Calculated properties

Formula  Case  Functional  Remark  Minimum ALD-window substrate temperature (50–400 °C scanned) [°C]
thermal ALD of Rh on Rh(100) from Rh(hfac)(CO)2, then N2H4  doses: 10 Pa for 2 s then 100 Pa for 10 s, with 5 s purges, hfac: hexafluoroacetylacetonate  a mean-field microkinetic model on rev-vdW-DF2 (worse than guessing on published processes)  this model missed its lab check; the model has no sink for the precursor's carbon, so any that stays limits growth; rests on which adsorbates are assumed to crowd each other; the precursor may go on decomposing, so the real window may end far lower; the film may be impure  375
thermal ALD of W on W(110) from WH2Cp2, then N2O  doses: 10 Pa for 2 s then 100 Pa for 10 s, with 5 s purges  a mean-field microkinetic model on optB88-vdW//rev-vdW-DF2 (worse than guessing on published processes)  this model missed its lab check; the precursor already loosens a ligand as it lands; the model has no sink for the precursor's carbon, so any that stays limits growth; saturation is unsure, as dense layers rebuild the surface  325
AB-type thermal ALD of Mo on Mo(110) (A = bis(ethylbenzene)molybdenum, B = HCOOH)  doses: 10 Pa for 2 s then 100 Pa for 10 s, with 5 s purges, PhEt: ethylbenzene  a mean-field microkinetic model on r2SCAN+rVV10//rev-vdW-DF2 (worse than guessing on published processes)  this model missed its lab check; the model has no sink for the precursor's carbon, so any that stays limits growth; saturation is unsure, as dense layers rebuild the surface  400